First-principles data

HSE run on GaBPAs (space group R3m), -1.2% biaxial strain in the (0001) plane finished: softest optical mode frequency at q = 0 (negative if unstable) = 106.1 cm^-1
LDA run on LaOs2Cd2C (space group P4/mmm) finished: softest optical mode frequency at q = 0 (negative if unstable) = 55.78 cm^-1
SOGGA run on CsGaSe2 (space group C2/c) finished: softest optical mode frequency at q = 0 (negative if unstable) = 26.53 cm^-1
r²SCAN run on ZrGa12 (space group Fm-3m) finished: softest optical mode frequency at q = 0 (negative if unstable) = -87.79 cm^-1
SevenNet-l3i5 (machine-learned potential) run on NbMoIr2Co4 (space group Cmmm) finished: softest optical mode frequency at q = 0 (negative if unstable) = -52.80 cm^-1
PET-OMat-S (machine-learned potential) run on Lu3Co2Zn (space group P4/mmm) finished: softest optical mode frequency at q = 0 (negative if unstable) = 56.29 cm^-1
PET-OMAD-S+D3(BJ) (machine-learned potential) run on CF4 (space group C2/c) finished: softest optical mode frequency at q = 0 (negative if unstable) = 18.49 cm^-1
r²SCAN run on wurtzite MgS (space group P63mc), started as wurtzite finished: softest optical mode frequency at q = 0 (negative if unstable) = 92.51 cm^-1, average electronic part of the relative permittivity = 3.757, n_avg (long-wavelength limit, mean over directions) = 1.938, optical anisotropy Δn (ne − no) = 0.023 [lab value: MgS (Fm-3m): refractive index = 2.271 (at 589 nm, 298 K); MgS (rock-salt, Fm-3m): electronic permittivity = 5.11]